| Formula | Symmetry | Case | experiment | Functional | Remark | Result |
|---|---|---|---|---|---|---|
| orthorhombic AuAg12Sn3 | Amm2, orthorhombic | neutral tin on the silver site (Sn_Ag) (site 1 of 7), 32-atom cell, from the pure elements | - | r2SCAN meta-GGA | - | energy of formation 0.4 eV |
| tetragonal VWGeSi3 | P4mm, tetragonal | (110) surface, 6.8 Å film | - | r2SCAN meta-GGA | - | average DOS within approximately ±0.2 eV of the Fermi level 0.786 states/eV per atom |
| orthorhombic K2HgTe2 | Ibam, orthorhombic | tellurium-site bismuth (Bi_Te), 1 in 12 | - | optPBE-vdW | - | total spin magnetic moment of the cell 1.001 μB; largest on-site spin moment 0.340 μB |
| Ti3In | - | (001) film, about 10 Å thick ({10-10} on the underlying hexagonal axes), with Al for the outermost In | - | DFT (PBEsol) | - | avg. NN distance rNN 2.780 Å; thickness between the outermost atoms 8.609 Å; substituent–host NN distance in the slab 2.748 Å |
| orthorhombic TiCo | Cmcm, orthorhombic | - | TiCo (Pm-3m): band gap 0 eV (a metal, no gap) | HSE12 | - | calculated band gap 0.0 eV |
| cubic TmNiSb | F-43m, cubic | (110) surface, 6.6 Å film | - | DFT (PBEsol) | - | work function φ 3.7 eV |
| B20 PtAl | P213, cubic | platinum-site silicon (Si_Pt), 12.5% Si | - | optB88-vdW | - | average DOS within approximately ±0.4 eV of the Fermi level 0.268 states/eV per atom |
| LaN2 | I4/mmm | C substituting for N, 2.5% C | - | HSE06 hybrid DFT | doubtful: the cells may differ in a second way, such as a distortion that only some of them made, so their differences needn't come from the stated change | average DOS within approximately ±0.4 eV of the Fermi level 0.350 states/eV per atom |